First-principles data

r2SCAN meta-GGA gives orthorhombic ScReGe2 (space group Pbam, no. 55) a V/N of 16.6 A^3/atom. r2SCAN meta-GGA predicts that hexagonal Hf6Zr2Fe (space group P-62m, no. 189) has a Fe spin moment magnitude (with SOC) of 1.13 μB. r2SCAN meta-GGA gives monoclinic Cu2CdGeTe2S2 (space group C2, no. 5) an effective mass of holes at 21° to the ab-plane normal of 0.30 m_e, a m*h,b of 0.58 m_e and an effective hole mass along a direction 21° from the a axis of 1.9 m_e. r²SCAN+U predicts that trigonal LiSrCrF6 (space group P312, no. 149) has a Curie transition temperature of 0.38 K, a T_MFA of 0.49 K, a paramagnetic Curie–Weiss temperature of 0.49 K, an energy span of the magnon dispersion of 0.12 meV, a spin-wave stiffness coefficient of 0.40 meV Å² and a magnetic exchange stiffness (Aex) of 0.00 pJ/m.